We ran RPBE on rescaled rev-vdW-DF2 geometries on Si in place of one Ti atom 4.6 Å below the Si/Ti-terminated C54-TiSi2(131) surface (cell edges a₀ < b₀ < c₀) (remark: the same calculation in rev-vdW-DF2 missed its lab check on pure metals) and found that its substitution energy E_sub (Si on the Ti site, elemental solid reference states) is 3.71 eV.
When V_Ta in alpha-Ta (lowest-energy state along the hop path) is calculated with PBEsol (remark: this method missed its lab check), the diagonal component of the isotropic elastic dipole tensor, P_11 = P_22 = P_33 (positive for lattice expansion) is -10.0 eV.
When atomic fluorine adsorbed on the clean (0001) facet of Co (1.19/nm² coverage) is calculated with rev-vdW-DF2 (remark: the same calculation in r2SCAN+rVV10 missed its lab check), the ΔE_ads (negative means binding) is -4.40 eV and the energy of adsorption from half an isolated F₂ molecule is -3.21 eV.
When one CO2 molecule in amorphous silicon oxycarbide with 9% C and no H (modelled as Si42C10O64) (at one cell's lowest site, centred 2.9 Å from the nearest atom of the undisturbed glass, closest contact C to O 2.88 Å) is calculated with r²SCAN+rVV10 (remark: not checked against measurements; the glass is a bond-switching model; for the intact gas, which may also react with the glass), the binding energy of the dissolved species in the host (free gas as zero, negative if bound) is -0.52 eV and the vibrational zero-point contribution to the solution energy E_sol is 0.02 eV.
When the TS for the homogeneous vapor-phase exchange of ligands that converts NbCl₅ and Si₂H₆ into NbHCl₄ and SiH₃SiH₂Cl (singlet-state reaction) is calculated with ωB97X-D3(BJ), the breaking niobium–chlorine bond distance is 2.58 Å, the MBO of the breaking Nb–Cl bond is 0.55, the breaking silicon–hydrogen bond distance is 1.75 Å, the MBO of the breaking Si–H bond is 0.31, the Nb-H distance (forming bond) is 1.78 Å and the Nb–H Mayer bond order (forming bond) is 0.59.
We ran transition-state theory on HSE06-D3(BJ)//r²SCAN+rVV10 on the reaction [C2H3O2]* + HfCp(OMe)3 → OMe* + [C2H3O2]Hf(C5H5)(OMe)2 (HfCp(OMe)3 = (cyclopentadienyl)trimethoxohafnium) at a full inhibitor layer of acetic acid (bound by AcOH + NH2* → C2H3O2* + NH3; 4.3 per nm²) on amorphous Si₃N₄ with surface densities of 4.3 NH₂ and 4.3 NH per nm² (at a gas pressure of 10 Pa, in a 1.16 nm² simulation cell) (remark: not checked against measurements; a higher saddle may lie on the way; from a constrained structure, not a true saddle; its edge-sharing tetrahedra may be unusually reactive; one patch of a glass that a learned potential made; the by-product is still bonded; the slab has a lower form; with estimated vibrations) and found that its log10 of the net turnover frequency in s⁻¹ at 150 °C, neglecting competing reactions is -16.4, its log10 of the net turnover frequency in s⁻¹ at 250 °C, neglecting competing reactions is -14.7 and its log10 of the net turnover frequency in s⁻¹ at 350 °C, neglecting competing reactions is -13.4.
We ran harmonic transition-state theory on rev-vdW-DF2 on the reaction Sc(CH3NC(CH3)NCH2)(Me-amd)* → Sc(Me-amd)* + CH3NC(CH3)NCH2* on Sc/Si-terminated ScSi(010) (axes c < a < b) (Me-amd: N,N'-dimethylacetamidinate) (remark: this method missed its lab check on barriers; the program warned about an electronic state) and found that its log10 of the rate constant of the forward reaction in s⁻¹ at 200 °C is -9.7, its log10 of the rate constant of the forward reaction in s⁻¹ at 300 °C is -5.8, its log10 of the rate constant of the forward reaction in s⁻¹ at 400 °C is -3.1 and its log10 of the reverse reaction rate per site in s⁻¹ at unit coverages and 300 °C is 8.5.
We ran r2SCAN on a Zn atom (bonded to 4 O; 2.40 Å from the defect) at interstitial H (charge +1; as a hydroxyl; nearest metals Zn at 2.4 Å, In at 2.6 Å, Zn at 2.6 Å, Zn at 2.8 Å and In at 2.9 Å) in low-density amorphous InGaZnO₄ (5.24 g/cm³) (remark: such values missed their lab check; a learned potential made the glass) and found that its ⁶⁷Zn quadrupole coupling constant (C_Q) is -27.9 MHz and its EFG tensor asymmetry is 0.47.
We ran ωB97M-V//ωB97X-D3(BJ) on the reaction WO₂I(g) → WOI(g) + O(g) (remark: not checked against measurements) and found that its bond dissociation energy at 0 K is 6.97 eV.
When V_O near the a-ZrO₂/a-SiO₂ interface (2.0 Å into the amorphous ZrO2 from interface 1, total charge +1, reaction: H in the O vacancy → the vacancy + H on a nearby anion) is calculated with r²SCAN + transition-state theory with a kT/h prefactor (remark: one path at one site in one model; not checked against measurements), the log10(k_forward [s⁻¹]), ZPE included, at 125 °C is -21.2 and the log10(k_forward [s⁻¹]), ZPE included, at 400 °C is -7.1.
When polar orthorhombic (Pca21) HfO2 with Sn on 6.25% of the cation sites and uncompensated vacancies on 3.12% of the O sites (stress-free, one quasi-random Hf30Sn2O62 cell, uniform polarization reversal with the polar and spacer layers swapping roles) is calculated with LDA (remark: not checked against measurements), the end-point energy difference of the switching path (final minus initial) at fixed dopant arrangement is 45.2 meV per formula unit and the c-axis spontaneous polarization, half the polarization change on switching is 52.3 μC cm⁻².
When the gas-phase ion-pair formation e⁻ + Sn(acac)2 → Sn(acac)⁺ + acac⁻ + e⁻ (acac: acetylacetonato) is calculated with ωB97M-V//ωB97X-D3(BJ) (remark: not checked against measurements), the thermodynamic energy threshold E_thr at 0 K is 6.52 eV.
We ran LAK + Boltzmann transport with a constant mean free path on BaPdAs (space group P6̄m2) (relaxed using the r2SCAN functional) (remark: the same calculation in r2SCAN missed its lab check; without dispersion, so weakly bound layers or chains may lie too far apart; so anisotropic that a polycrystal's value can lie far from the mean) and found that its apparent carrier conc. n_Hall at 295 K (from magnitude of avg. R_H) is 0.751 ×10²² cm⁻³ and its Hall mobility per nm of mean free path at 295 K is 4.33 cm²/(V s).
We ran HSE06 on the V_O-N_O associate in corundum (Al₂O₃) (defect charge 0, electron spin 1/2, point symmetry ~C1) and found that its net spin magnetization summed over all Al sites is 0.67 electrons, its net spin magnetization summed over all N sites is 0.06 electrons and its net spin magnetization summed over all O sites is 0.27 electrons.
We ran transition-state theory on r²SCAN+rVV10 on the reaction HfCp(NMe2)3 → Hf(C5H5)(NMe2)2* + NMe2* (HfCp(NMe2)3 = (cyclopentadienyl)tris(dimethylamido)hafnium) at a full inhibitor layer of butylamine (bound by BuNH2 → C4H10N* + ½ H2; 6.1 per nm²) on clean Cu(111) (at a gas pressure of 10 Pa, in a 1.48 nm² simulation cell) (remark: not checked against measurements; a surface atom is drawn up, over an unknown barrier; an inhibitor lifts off the surface, over an unknown barrier; from a constrained structure, not a true saddle; includes a rearrangement of the surface; the final products' energy is unknown; with estimated vibrations) and found that its log10 of the net turnover frequency in s⁻¹ at 150 °C, neglecting competing reactions is -37.1, its log10 of the net turnover frequency in s⁻¹ at 250 °C, neglecting competing reactions is -31.1 and its log10 of the net turnover frequency in s⁻¹ at 350 °C, neglecting competing reactions is -27.0.
When the reaction Mo(acac)3(g) + 9 H2O2(g) → Mo(s) + 9 CO2(g) + 6 CO(g) + 39/2 H2(g) (acac: acetylacetonate) is calculated with ωB97M-V with measured sublimation enthalpies (remark: this method missed its lab check), the Δ_rH(298 K) is -17.46 eV.
We ran a collision-limit estimate on ωB97M(2)//PBE0-D3(BJ) on the gas-phase reaction Ru(C4H6)(CO)3 → Ru(CO)3 + butadiene (C4H6: butadiene) (remark: not checked against measurements) and found that its upper bound on log10(k∞/s⁻¹) at 200 °C is -12.9, its upper bound on log10(k∞/s⁻¹) at 300 °C is -7.1 and its upper bound on log10(k∞/s⁻¹) at 400 °C is -3.0.
When interstitial Ir in a-SiCN:H with 39 at.% H (E_F halfway between the valence and conduction band edges) is calculated with HSE06 on r²SCAN geometries (remark: not checked against measurements; the glass is a bond-switching model), the charge state with the lowest formation energy is 0.00 e.
When interstitial H (charge 0; as H on metal; nearest metals Zn at 1.8 Å, Zn at 2.1 Å, Ga at 2.4 Å, Zn at 2.4 Å and Zn at 2.9 Å) in amorphous In-Ga-Zn oxide (In:Ga:Zn = 1:1:4) is calculated with HSE06 on r²SCAN geometries (remark: not checked against measurements; a learned potential made the glass; this form is never the stable one in HSE06), the square root of the second central moment of the full EPR spectrum due to In, Ga and H hyperfine interactions is 19.1 mT, the RMS field spread σ_B of the whole In, Ga and H EPR hyperfine pattern about its center of gravity (largest single-nucleus contribution excluded) is 3.6 mT and the fractional spin participation ratio in a supercell of approximately 160 atoms is 0.034.
When the breaking of the Si-N bond in a cluster model of SiCN, Si(CH₂SiH₃)(OH)₂-NHSiH₃, on reaction with HF₂⁻ in the aqueous phase (with 3 extra explicit water molecules and 1 M etchant, via an associative route) is calculated with r²SCAN-D4/SMD//B3LYP-D4 (remark: this method missed its lab check), the ΔG of the reactant complex vs. separated reactants (25 °C) is 9.3 kJ mol⁻¹, the activation free energy from the separated reactants to the first transition state (Si–F bond formation) at 25 °C is 58.2 kJ mol⁻¹, the ΔG(INT) vs. separated reactants (adduct, 25 °C) is 5.5 kJ mol⁻¹ and the relative Gibbs energy of the post-reaction complex (25 °C, separated reactants as zero) is -36.3 kJ mol⁻¹.
When N_C in rock-salt TiC is calculated with PBEsol (remark: not checked against measurements), the diagonal component of the isotropic elastic dipole tensor, P_11 = P_22 = P_33 (positive for lattice expansion) is -2.1 eV.
We ran r²SCAN with HSE06 band edges on Au_Zr in HfZrO₄ (space group Cmmm) (remark: such peaks were too low in GaN) and found that its peak emission energy E_em for hole capture at charge -2 (if radiative) is 1.75 eV.
When the gas-phase reaction InCl2(NiPr2) → InCl2(NHiPr) + propene is calculated with PBE0-D3(BJ) (remark: not checked against measurements), the molar enthalpy of reaction, Δ_rH_m, at 298 K is 79.0 kJ mol⁻¹ and the reaction entropy change at 298 K, 1 bar is 190 J/(mol K).
When an unsupported 8-cation-layer (011) slab cleaved from ferroelectric o-ZrO₂ (Pca21) (bulk P along [001], 2 surface oxygen per face per 38 Å² cell replaced, each by 2 fluorine atoms) is calculated with r²SCAN+rVV10 (remark: not checked against measurements; it may have no barrier to the lower form; only metastable), the cation-plane spacing d(1–2), numbered inwards from the face at the positive end of the polarisation is 1.686 Å, the cation-plane spacing d(2–3), numbered inwards from the face at the positive end of the polarisation is 1.841 Å, the cation-plane spacing d(3–4), numbered inwards from the face at the positive end of the polarisation is 1.801 Å, the cation-plane spacing d(4–5), numbered inwards from the face at the positive end of the polarisation is 1.815 Å, the cation-plane spacing d(5–6), numbered inwards from the face at the positive end of the polarisation is 1.798 Å and the cation-plane spacing d(6–7), numbered inwards from the face at the positive end of the polarisation is 1.803 Å.
When SiH₃(NiPr₂)/θ-TaN(0001), bare Ta termination (coverage 1.12 × 10¹⁴ cm⁻², molecular state) is calculated with rev-vdW-DF2 (remark: the surface is metastable, as it has a lower form; at best metastable, as a reacted form is lower in r2SCAN+rVV10), the shortest interfacial Si-Ta bond, adsorbate Si to substrate Ta is 2.59 Å.
We ran r²SCAN+rVV10 on a Br atom (bonded to Si of the surface) of reacted HBr (split into Br (on Si) and H (on Si)) on bare Si(100) p(2×2) surface with tilted dimers (adsorption density 0.85 nm⁻²) (remark: other products may be lower) and found that its r(Br_ads–Si_surf) is 2.25 Å and its height h above the top non-H atom of the adsorbate-free slab is 1.8 Å.
We ran rev-vdW-DF2//r²SCAN+rVV10 on the reaction Si-H* + HfCl4 → Si-Cl* + HfHCl3 on H-covered Si₀.₅Ge₀.₅(100)-(2×1) in which both atoms of every dimer carry one H each (simulation cell cross-section 1.22 nm²) (remark: not checked against measurements; one random arrangement of the alloy) and found that its ΔE_rxn (separated reactants → adsorbed products) is 0.55 eV, its reaction energy from the separated reactants to the separated products is 1.10 eV and its E_des of the gaseous product is 0.56 eV.
When an O atom (bonded to 4 In at 2.09 to 2.27 Å) in In-Ga-Zn oxide (amorphous, 10:1:1 metal atomic ratio) (defect-free, melt-quenched sample 4) is calculated with r²SCAN with semicore states (remark: such values missed their lab check; a learned potential made the glass), the C_Q(¹⁷O) is -1.69 MHz.
When SiH₂ on an a-SiO₂ surface with an OH density of 4.1 nm⁻² (coverage 0.69 per nm², reacted: its Si on 1 O and 1 Si, inserted into a surface bond, and in the surface 1 Si-O bond opened) is calculated with HSE06-D3//r²SCAN+rVV10 (remark: the same calculation in r2SCAN+rVV10 missed its lab check; one small patch, and a learned potential made the glass; the surface is metastable, as it has a lower form; other products may be lower), the reactive adsorption energy from the gas (negative if exothermic) is -3.23 eV.
We ran ωB97M-V//r²SCAN+rVV10 on the reaction O-H* + Hf(OtBu)4 → O-Hf(OtBu)3* + tBuOH (Hf(OtBu)4 = tetrakis(tert-butoxo)hafnium) at a full inhibitor layer of bis(dimethylamino)dimethylsilane (bound by SiMe2(NMe2)2 + H* → SiC4H12N* + C2H7N; 1.7 per nm²), less one molecule per cell, on amorphous HfO₂ surface with an OH density of 6.7 nm⁻² (simulation cell cross-section 1.19 nm²) (remark: not checked against measurements; crowded by its periodic images; one patch of a glass that a learned potential made) and found that its reaction barrier from the adsorbed state is 0.46 eV.
We ran harmonic transition-state theory on r²SCAN+rVV10//rev-vdW-DF2 on the surface reaction Al(CH₃CH(CH₂)CH₃)(Cp)(ads) → Al(Cp)(ads) + CH₃CH(CH₂)CH₃(ads) on RhAl(110) with Al/Rh termination (remark: the same calculation in rev-vdW-DF2 missed its lab check on barriers) and found that its log10 of the rate constant of the forward reaction in s⁻¹ at 200 °C is 1.6, its log10 of the rate constant of the forward reaction in s⁻¹ at 300 °C is 3.8, its log10 of the rate constant of the forward reaction in s⁻¹ at 400 °C is 5.3 and its log10 of the reverse reaction rate per site in s⁻¹ at unit coverages and 300 °C is 4.1.
We ran B3LYP-D4/C-PCM on TS2 for cleavage of the Si–Sn bond of the SiGeSn model cluster SiH₂(OH)-SnH₃ by HF in water (3 further explicit waters, etchant at 1 mol/L, associative path; at this point: 2 H transfers) and found that its Si-Sn bond distance (bond to the leaving group) is 2.608 Å and its absolute value of the imaginary frequency is 432 cm-1.